Compound  Space group  System  Method  Remark  Result
Co5IrTi2  Amm2, #38  -  r²SCAN  -  heat of formation -0.17 eV/atom
As2Cd  I4122, #98  -0.75% uniaxial strain along [110]  TM  -  uniaxial normal stress (compression negative) -0.476 GPa
NbSi4VW2  Pmm2, #25  -  LDA  doubtful: it includes the strain energy of another functional's geometry  heat of formation -0.22 eV/atom
Y6AlGaSe4  C2/m  +1.5% biaxial strain in the (001) plane  PBEsol  -  V/N 24.2 Å^3/atom
NO2SrV  P4mm, #99  -  PBEsol+U  doubtful  hole effective mass (harmonic mean over directions) 1.580 m_e
Cd2SSe3Zn2  R3m, #160  -  GW (G0W0@HSE06)  -  calculated direct band gap 1.950 eV
Al3InP3Sb  Pmm2, #25  -3% biaxial strain in the (001) plane  PBEsol  -  lowest optical-branch frequency at the BZ center (negative for an imaginary mode) 57.02 cm^-1
As2SeTh2  P-3m1, #164  -  SevenNet-0 (machine-learned potential)  -  heat of formation -1.27 eV/atom
AgCuGeS4Zn  I-4, #82  -  PET-MAD-S 1.6 (machine-learned potential)  -  polycrystalline transverse sound velocity 2.312 km/s; elastic Debye temperature θD 285.0 K
BrCaClH4O2  Cm, #8  on the lattice of SrH4O2BrCl  HSE06  -  calculated electronic band gap 5.93 eV
Cs2N2Te  R-3m, #166  -  MACE-MPA-0 (machine-learned potential)  -  V/N 34.5 Å^3/atom
Co2FeIr6Zr3  C2/m, #12  -  optB88-vdW  not the ground state  D(E) averaged from about 0.4 eV below to about 0.4 eV above EF 0.955 states/eV per atom; spin polarisation near the Fermi level -12.20 %; maximum spin magnetic moment on a single atom 1.839 Bohr magnetons
NaBaSb  P4/nmm  -  PBEsol  -  elastic Debye temperature θD 196.9 K
Cl6PbRbSb  P312, #149  -  PBEsol  -  V/N 35.1 Å^3/atom
S4Sc4SeTe  Imm2, #44  -  r2SCAN+D3(BJ)  doubtful  hole effective mass (harmonic mean over directions) 2.872 m_e
Hf2TaSe2Te4  P3m1  -  r2SCAN+rVV10  -  heat of formation -0.95 eV/atom